Calculated properties

| formula | space group | method | result |
|---|---|---|---|
| TaCu5 | P4/mmm | r2SCAN meta-GGA | volume 12.6 Å³ per atom |
| Ni3Zn2Si | R-3m | DFT (PBEsol) | elastic constant C33 326.9 GPa; elastic constant C44 78.53 GPa; Poisson's ratio (Hill average) 0.301; longitudinal speed of sound in a polycrystal 5.970 km/s; transverse speed of sound in a polycrystal 3.184 km/s; elastic Debye temperature 464.3 K |